First-principles data

compound, symmetry, case, theory, remark, substitutional energy [eV]
Tl4PbTe3, I4/mcm, "Sb replacing Te (Sb_Te) (8-fold site), site fraction 1/12", DFT-PBEsol, doubtful, 1.0
W2SSeTe2, P3m1, "P replacing Se (P_Se), site fraction 1/4", DFT-HSE06, doubtful: it includes the strain energy of another functional's geometry, 1.3
Y4RuPt3, P4/mmm, "Hf replacing Y (Hf_Y) (14-fold site), site fraction 1/16", rMS-RPBEl, doubtful: it includes the strain energy of another functional's geometry, -0.3
Ti8SiC3, R-3m, "Ta replacing Ti (Ta_Ti) (3-fold site), site fraction 1/16", MS-B86bl, doubtful: it includes the strain energy of another functional's geometry, 0.4
Mg3Cd4S6Se, Cm, "In replacing Cd (In_Cd) (site 1 of 4), site fraction 1/8", mBEEF, doubtful: it includes the strain energy of another functional's geometry, 1.3
CsB3H3, Fm-3m, "Al replacing B (Al_B), site fraction 1/24", DFT-r2SCAN, -, 2.0
Ca2SnO4, Pbam, "In replacing Ca (In_Ca), site fraction 1/8", r2SCAN+D3(BJ), -, 5.1
Cd4Se3Te, R3m, "P replacing Se (P_Se) (site 3 of 3), site fraction 1/12", r2SCAN+D3(BJ), -, 2.2
ScCrO4, Cmcm, "Mn replacing Cr (Mn_Cr), site fraction 1/6", r2SCAN+rVV10, doubtful: it includes the strain energy of another functional's geometry, 1.1
InCu3Ga4O8, Pmm2, "Zn substituting for Ga (site 1 of 2), 1 in 8", DFT-r2SCAN, -, 1.4
Sb2AsS2, C2/m, "Pb substituting for As, 1 in 6", rVV10, -, 0.9
MoSi2-type Au2Al, I4/mmm, "Cd substituting for Al, 1 in 16", r2SCAN+SOC, doubtful: it includes the strain energy of another functional's geometry, 0.8
MgSnSi2O7, C2, "Ge replacing Si (Ge_Si), site fraction 1/6", DFT-r2SCAN, -, 3.7
Sc5Pt4Ga, P4/mmm, "Hg replacing Ga (Hg_Ga), site fraction 1/4", DFT-PBEsol, -, 0.3
trirutile MgTa2O6, -, "Zr replacing Ta (Zr_Ta), site fraction 1/8", r2SCAN+D3(BJ)-ATM, doubtful: it includes the strain energy of another functional's geometry, 1.3
CdZnTe2, P1, "Cu substituting for Zn (site 1 of 3), 1 in 6", DFT (LDA), doubtful: it includes the strain energy of another functional's geometry, 1.1